Calculated properties

Q: What does WC give for TiV2Si2 (P4/mbm)?
A: The DOS near EF (about ±0.2 eV) is 0.380 states/eV per atom.

Task: estimate the SevenNet-0 (machine-learned potential) result for Sr2Au (Fm-3m) (remark: without LO-TO splitting).
Answer: highest-frequency Γ mode without LO–TO splitting 106 cm-1

Q: What does hybrid DFT (HSE06) give for MgBi2O6 (C2/m)?
A: The computed Eg^dir is 1.579 eV.
As measured, MgBi2O6 (P42/mnm) has an optical gap of 1.8 eV (diffuse reflectance).

Q: What does PET-MAD-S 1.6+D3(BJ) (machine-learned potential) give for BaCa2Bi2 (P-3m1)?
A: The atomic volume is 40.2 Å3/atom.

Q: What does DFT-PBEsol give for Zr3Ru (Immm)?
A: The DOS near EF (about ±0.2 eV) is 0.976 states/eV per atom and the average electron speed at the Fermi level is 3.537 10⁵ m/s.

Task: estimate the r²SCAN+D4 result for CuMg2AlS4 (I-4).
Answer: computed Eg^dir 2.725 eV

Task: estimate the DFT (r2SCAN) result for In5GaAs2P4 (C2).
Answer: conduction-band effective mass 0.06 m_e

Q: What does PBEsol+D3 give for ZnAlPO (Pca21) (remark: doubtful: it includes the strain energy of another functional's geometry)?
A: The formation energy from the elements is -1.08 eV atom⁻¹.

Q: What does DFT-PBEsol give for Cr5Ru3 (P4/mmm)?
A: The formation energy from the elements is 0.14 eV atom⁻¹.

Task: estimate the DSH result for ZnHfO3 (R3c).
Answer: computed VBM–CBM gap 6.50 eV

Q: What does optPBE-vdW give for ordered Ta0.5Nb0.5P (Pmm2) (-0.75% (010) biaxial strain)?
A: The DOS near EF (about ±0.2 eV) is 0.114 states/eV per atom, the elastic strain energy is 1.911 meV atom⁻¹ and the average in-plane stress (σxx + σyy)/2 (tensile > 0) is -2.386 GPa.

Task: estimate the DFT (LDA) result for O (Cmcm) (remark: without LO-TO splitting).
Answer: highest-frequency Γ mode without LO–TO splitting 1606 cm-1

Q: What does hybrid DFT (HSE06) give for Ru4PtNi (Cmmm)?
A: The lowest optical phonon frequency at Γ (imaginary shown as negative) is 124.6 cm-1.

Task: estimate the DFT-PBEsol result for ordered Ga0.5Al0.5N (R3m) (+2.4% (0001) biaxial strain).
Answer: a-axis lattice constant 3.215 Å, lattice parameter c 30.47 Å, ρ 4.556 g/cm3, mean nearest-neighbour (NN) spacing 1.925 Å, shortest bond length from Ga to its first coordination sphere 1.952 Å and longest Ga–neighbour distance in the first coordination sphere 1.965 Å

Q: What does vdW-DF-cx give for SrLaAu2Sb2 (P-3m1)?
A: The atomic volume is 27.2 Å3/atom.

Q: What does SevenNet-0 (machine-learned potential) give for YV2Ge2 (I4/mmm)?
A: The bulk modulus K is 109 GPa.

Q: What does DFT-PBEsol give for RaAs2O6 (P-31m)?
A: The formation energy from the elements is -1.81 eV atom⁻¹.

Q: What does DFT-PBEsol give for La2AgSi (Pmmm)?
A: The polycrystalline Poisson's ratio ν (Hill average) is 0.338, the longitudinal sound speed in the polycrystalline material is 3.647 km s⁻¹, the vt (polycrystal) is 1.803 km s⁻¹ and the elastic Debye temperature θD is 205.8 K.

Task: estimate the hybrid DFT (HSE06) result for Rh2ZnAl (P4/mmm).
Answer: elastic Debye temperature θD 472.5 K

Task: estimate the DFT (LDA) result for ordered Sc0.5In0.5N (R-3m).
Answer: formation energy from the elements -1.34 eV atom⁻¹

Task: estimate the PET-MAD-S 1.6 (machine-learned potential) result for ScAgGa (P-6m2) ([1-100] axis strained uniaxially by -0.75%) (remark: without LO-TO splitting).
Answer: highest-frequency Γ mode without LO–TO splitting 209 cm-1

Q: What does rev-vdW-DF2 give for SnGe5S2Te4 (Cm) (remark: doubtful)?
A: The conduction-band effective mass is 0.25 m_e.

Q: What does hybrid DFT (HSE06) give for LiAlS2 (I-42d)?
A: The computed VBM–CBM gap is 4.61 eV.

Q: What does DFT-PBEsol give for AgHgInS3 (Cm)?
A: The formation energy from the elements is -0.35 eV atom⁻¹.